[rev-vdW-DF2] bare molybdenum (110) substrate, band of the wag of H bonded to Mo and Si (the lower in wavenumber of 2 such; one mode per cell) at the reacting site before the step SiH2Cl* → SiH2* + Cl* (earlier: SiH2Cl2 dissociates at its bond to Cl), supercell cross-section 1.1 nm² (remark: not checked against measurements): infrared intensity per cell for polarization perpendicular to the surface = 0.0 km/mol
[r2SCAN+rVV10] SiO2 (amorphous, surface OH: 4.1 nm⁻²), band of the wag of CH2 bonded to two C (one mode per cell) at the reacting site before the step O-H* + O-Si(nPr)Cl2* → (O)2Si(nPr)Cl* + HCl (earlier: Si(nPr)Cl3 binds at O-H and loses Cl as HCl), supercell cross-section 1.5 nm² (remark: not checked against measurements; one small patch, and a learned potential made the glass): infrared intensity per cell for polarization perpendicular to the surface = 0.2 km/mol
[GGA-PBEsol] pristine Ge(100) in the p(2×2) asymmetric-dimer structure, band of the C-H stretch of CH3 bonded to N (the highest in wavenumber of 3 such; 3 modes per cell) at the reacting site after the step Hf(NMe2)4 → Hf(NMe2)3* + NMe2*, supercell cross-section 1.3 nm² (remark: not checked against measurements; another conformer than in r2SCAN+rVV10; the product may have lower forms; rough, from few k-points): total in-plane IR intensity per cell (both components added) = 120 km/mol
[GGA-PBEsol] InGaZnO4 (amorphous, surface OH: 6.9 nm⁻²), band of the O-H stretch of OH bonded to two Zn (one mode per cell) at the reacting site after the step O-H* + O-SiH2(NEt2)* → (O)2SiH2* + HNEt2 (earlier: SiH2(NEt2)2 binds at O-H and loses NEt2 as HNEt2), supercell cross-section 1.2 nm² (remark: not checked against measurements; one small patch, and a learned potential made the glass; the product may have lower forms; rough, from few k-points): total in-plane IR intensity per cell (both components added) = 98 km/mol